{"compound": "the reaction CO2* → CO* + O* on Ru(10-15) precovered with 8.9 O per nm²", "system": "1.35 nm² cell", "method": "RPBE//rev-vdW-DF2", "remark": "the barrier may be too high, as the path starts above the reactants' lowest state; the layer rearranges into a higher form than its reference, and a lower one may exist; the search may have missed a lower arrangement of the layer", "saddle-point energy with respect to the gaseous reactant [eV]": 1.54}
{"compound": "the reaction CH4* → CH3* + H* on Mo(111)", "method": "RPBE//rev-vdW-DF2", "saddle-point energy with respect to the gaseous reactant [eV]": 0.89}